[SevenNet-l3i5 (machine-learned potential)] ordered Cs0.5K0.5LiCdO2 (Cm, monoclinic): shear modulus (Hill average) = 15.23 GPa, Young's modulus (Hill average) = 40.74 GPa, highest zone-centre vibration of the computed cell = 476.5 cm⁻¹, energy of mixing from CsLiCdO2 and KLiCdO2 in the C2/m structure = 9.357 meV/atom, Poisson's ratio (Hill average) = 0.337, longitudinal speed of sound in a polycrystal = 3.696 km/s
[PET-OMAD-S (machine-learned potential)] ordered TiRhAs0.75P0.25 (P-43m, cubic): shear modulus (Hill average) = 57.96 GPa, Young's modulus (Hill average) = 155.8 GPa, highest zone-centre vibration of the computed cell = 320.8 cm⁻¹, energy of mixing from TiRhAs and TiRhP in the F-43m structure = 2.081 meV/atom, Poisson's ratio (Hill average) = 0.344, longitudinal speed of sound in a polycrystal = 5.764 km/s
[GFN1-xTB (tight binding)] ordered Hf0.5Ti2.5VN2 (Pm, monoclinic): shear modulus (Hill average) = 84.14 GPa, Young's modulus (Hill average) = 219.4 GPa, Poisson's ratio (Hill average) = 0.304
[r²SCAN] Cd3Al2GaBi3Te3 (Cm, monoclinic): shear modulus (Hill average) = 19.47 GPa, Young's modulus (Hill average) = 50.50 GPa, energy of mixing from CdAlBiTe and CdGaBiTe in the R3m structure = 1.524 meV/atom, Poisson's ratio (Hill average) = 0.297, longitudinal speed of sound in a polycrystal = 3.336 km/s, transverse speed of sound in a polycrystal = 1.793 km/s
[HSE] ordered MgAl1.5Ga0.5O4 (R-3m, rhombohedral): shear modulus (Hill average) = 101.8 GPa, Young's modulus (Hill average) = 261.0 GPa, energy of mixing from MgAl2O4 and MgGa2O4 in the Fd-3m structure = 5.796 meV/atom, Poisson's ratio (Hill average) = 0.282, longitudinal speed of sound in a polycrystal = 9.131 km/s, transverse speed of sound in a polycrystal = 5.033 km/s
[PET-OMAD-S (machine-learned potential)] ScRh2Si2 (I4/mmm): shear modulus (Hill average) = 76.44 GPa, Young's modulus (Hill average) = 198.9 GPa, elastic constant C11 = 250.8 GPa, elastic constant C12 = 124.4 GPa, elastic constant C13 = 118.3 GPa, elastic constant C33 = 275.1 GPa
[PET-OMAD-S (machine-learned potential)] ordered ZnS0.625Te0.375 (Cm, monoclinic): shear modulus (Hill average) = 28.42 GPa, Young's modulus (Hill average) = 74.04 GPa, Poisson's ratio (Hill average) = 0.302
[MACE-MPA-0 (machine-learned potential)] Mg2Cd6TeSSe6 (P1): shear modulus (Hill average) = 14.30 GPa, Young's modulus (Hill average) = 38.36 GPa, highest zone-centre vibration of the computed cell = 269.0 cm⁻¹, energy of mixing from MgCd3SSe3 and MgCd3TeSe3 in the Cm structure = 1.802 meV/atom, Poisson's ratio (Hill average) = 0.341, longitudinal speed of sound in a polycrystal = 3.544 km/s
[PET-OMat-S+D3(BJ) (machine-learned potential)] MgPbP2 (I-42d, tetragonal): shear modulus (Hill average) = 19.42 GPa, Young's modulus (Hill average) = 51.83 GPa, elastic constant C11 = 65.53 GPa, elastic constant C12 = 45.10 GPa, elastic constant C13 = 44.52 GPa, elastic constant C33 = 69.24 GPa
[GGA-PBEsol] AgIBr2 (C2/m): shear modulus (Hill average) = 6.20 GPa, Young's modulus (Hill average) = 17.09 GPa, Poisson's ratio (Hill average) = 0.378, longitudinal speed of sound in a polycrystal = 2.403 km/s, transverse speed of sound in a polycrystal = 1.064 km/s
[GGA-PBEsol] CsK2OCl (P4/mbm): shear modulus (Hill average) = 11.22 GPa, Young's modulus (Hill average) = 28.24 GPa, elastic constant C11 = 35.20 GPa, elastic constant C12 = 12.35 GPa, elastic constant C13 = 8.84 GPa, elastic constant C33 = 45.43 GPa
[PET-OMat-S (machine-learned potential)] MgLaPd2Zn (I-4m2): shear modulus (Hill average) = 14.50 GPa, Young's modulus (Hill average) = 40.83 GPa, elastic constant C11 = 81.45 GPa, elastic constant C12 = 67.05 GPa, elastic constant C13 = 67.08 GPa, elastic constant C33 = 106.2 GPa
[PET-OMat-S (machine-learned potential)] Fe3Pt2Ni (P4/mmm, tetragonal): shear modulus (Hill average) = 85.60 GPa, Young's modulus (Hill average) = 201.1 GPa, elastic constant C11 = 238.2 GPa, elastic constant C12 = -26.81 GPa, elastic constant C13 = 76.30 GPa, elastic constant C33 = 221.3 GPa
[PET-OMat-S+D3(BJ) (machine-learned potential)] Bi4SeS3Cl4 (Pm, monoclinic): shear modulus (Hill average) = 9.22 GPa, Young's modulus (Hill average) = 24.64 GPa, highest zone-centre vibration of the computed cell = 291.6 cm⁻¹, Poisson's ratio (Hill average) = 0.336
[PET-OMAD-S (machine-learned potential)] Ca2RuZn6 (P-3m1, trigonal): shear modulus (Hill average) = 23.70 GPa, Young's modulus (Hill average) = 63.94 GPa, elastic constant C11 = 104.8 GPa, elastic constant C12 = 40.07 GPa, elastic constant C13 = 62.73 GPa, elastic constant C33 = 97.51 GPa
[SevenNet-l3i5 (machine-learned potential)] YGa3Cu4O8 (C2/m, monoclinic): shear modulus (Hill average) = 45.48 GPa, Young's modulus (Hill average) = 123.0 GPa, highest zone-centre vibration of the computed cell = 709.3 cm⁻¹, energy of mixing from YCuO2 and GaCuO2 in the P63/mmc structure = 60.83 meV/atom, Poisson's ratio (Hill average) = 0.352, longitudinal speed of sound in a polycrystal = 5.912 km/s
[GGA-PBEsol] Cs2AlH5 (P4/mmm, tetragonal): shear modulus (Hill average) = 15.74 GPa, Young's modulus (Hill average) = 37.36 GPa, elastic constant C11 = 42.85 GPa, elastic constant C12 = -0.45 GPa, elastic constant C13 = 11.33 GPa, elastic constant C33 = 53.57 GPa
[SevenNet-0 (machine-learned potential)] PtRh3Ni2Al6 (I4mm): shear modulus (Hill average) = 20.63 GPa, Young's modulus (Hill average) = 59.44 GPa, highest zone-centre vibration of the computed cell = 335.8 cm⁻¹, energy of mixing from Rh2NiAl3 and Pt2NiAl3 in the P4/mmm structure = -2.119 meV/atom, Poisson's ratio (Hill average) = 0.440, longitudinal speed of sound in a polycrystal = 4.874 km/s
[MEAM (force field)] VCo5 (Cmmm, orthorhombic): shear modulus (Hill average) = 68.25 GPa, Young's modulus (Hill average) = 183.0 GPa, Poisson's ratio (Hill average) = 0.340, longitudinal speed of sound in a polycrystal = 5.728 km/s, transverse speed of sound in a polycrystal = 2.817 km/s, elastic Debye temperature = 421.9 K
[PET-MAD-S 1.6 (machine-learned potential)] SnSi8C (Cm, monoclinic): shear modulus (Hill average) = 58.10 GPa, Young's modulus (Hill average) = 144.1 GPa, Poisson's ratio (Hill average) = 0.240, Vickers hardness (empirical estimate) = 8.772 GPa, longitudinal speed of sound in a polycrystal = 7.397 km/s, transverse speed of sound in a polycrystal = 4.328 km/s
[PET-OMAD-S (machine-learned potential)] Ag2HgGeS3Te (Cm, monoclinic): shear modulus (Hill average) = 15.53 GPa, Young's modulus (Hill average) = 42.01 GPa, Poisson's ratio (Hill average) = 0.352, longitudinal speed of sound in a polycrystal = 3.331 km/s, transverse speed of sound in a polycrystal = 1.590 km/s, elastic Debye temperature = 184.3 K
[MACE-MPA-0 (machine-learned potential)] ordered Mg0.2Hg0.4Zn0.4Se (I-4m2, tetragonal): shear modulus (Hill average) = 17.24 GPa, Young's modulus (Hill average) = 46.02 GPa, elastic constant C11 = 75.18 GPa, elastic constant C12 = 23.11 GPa, elastic constant C13 = 40.01 GPa, elastic constant C33 = 61.06 GPa
[MACE-MPA-0 (machine-learned potential)] MgLa2FeSe3S3 (R3): shear modulus (Hill average) = 11.17 GPa, Young's modulus (Hill average) = 31.34 GPa, highest zone-centre vibration of the computed cell = 287.0 cm⁻¹, energy of mixing from MgLa2FeS6 and MgLa2FeSe6 in the R-3 structure = -1.557 meV/atom, Poisson's ratio (Hill average) = 0.403, longitudinal speed of sound in a polycrystal = 3.667 km/s
[GGA-PBEsol] zinc metasilicate ilmenite: shear modulus (Hill average) = 68.60 GPa, Young's modulus (Hill average) = 185.3 GPa, elastic constant C11 = 432.8 GPa, elastic constant C12 = 164.6 GPa, elastic constant C13 = 99.41 GPa, elastic constant C33 = 310.5 GPa
[MACE-MPA-0 (machine-learned potential)] InSbO3 (R3m, rhombohedral): shear modulus (Hill average) = 15.28 GPa, Young's modulus (Hill average) = 42.45 GPa, elastic constant C11 = 133.5 GPa, elastic constant C12 = 83.27 GPa, elastic constant C13 = 26.86 GPa, elastic constant C33 = 78.05 GPa
[EAM (force field)] Pd5Au (C2/m, monoclinic): shear modulus (Hill average) = 43.11 GPa, Young's modulus (Hill average) = 120.0 GPa, Poisson's ratio (Hill average) = 0.392, longitudinal speed of sound in a polycrystal = 4.257 km/s, transverse speed of sound in a polycrystal = 1.795 km/s, elastic Debye temperature = 244.6 K
[GGA-PBEsol] CuBi3O6 (P2/m, monoclinic): shear modulus (Hill average) = 35.57 GPa, Young's modulus (Hill average) = 94.97 GPa, Poisson's ratio (Hill average) = 0.335, longitudinal speed of sound in a polycrystal = 3.969 km/s, transverse speed of sound in a polycrystal = 1.977 km/s
[PET-MAD-S 1.6+D3(BJ) (machine-learned potential)] ordered MgS0.2Te0.8 (I-4m2, tetragonal): shear modulus (Hill average) = 14.09 GPa, Young's modulus (Hill average) = 37.78 GPa, elastic constant C11 = 62.85 GPa, elastic constant C12 = 21.93 GPa, elastic constant C13 = 34.19 GPa, elastic constant C33 = 49.52 GPa
[GGA-PBEsol] ordered Al0.75In0.25N (Amm2, orthorhombic): shear modulus (Hill average) = 78.84 GPa, Young's modulus (Hill average) = 204.9 GPa, energy of mixing from AlN and InN in the P42/mnm structure = 68.62 meV/atom, Poisson's ratio (Hill average) = 0.300, Vickers hardness (empirical estimate) = 11.90 GPa, longitudinal speed of sound in a polycrystal = 7.997 km/s
[SevenNet-l3i5 (machine-learned potential)] Sc3Sb2S (P-3m1, trigonal): shear modulus (Hill average) = 32.43 GPa, Young's modulus (Hill average) = 85.17 GPa, elastic constant C11 = 116.0 GPa, elastic constant C12 = 49.98 GPa, elastic constant C13 = 62.39 GPa, elastic constant C33 = 101.5 GPa
[HSE] ordered Cs0.5Rb1.5PdSe2 (Cm, monoclinic): shear modulus (Hill average) = 12.93 GPa, Young's modulus (Hill average) = 33.60 GPa, energy of mixing from Rb2PdSe2 and Cs2PdSe2 in the Immm structure = 4.056 meV/atom, Poisson's ratio (Hill average) = 0.299, longitudinal speed of sound in a polycrystal = 3.011 km/s, transverse speed of sound in a polycrystal = 1.613 km/s
[MACE-MPA-0 (machine-learned potential)] Y3Au4Si4 (Immm, orthorhombic): shear modulus (Hill average) = 45.20 GPa, Young's modulus (Hill average) = 117.7 GPa, Poisson's ratio (Hill average) = 0.302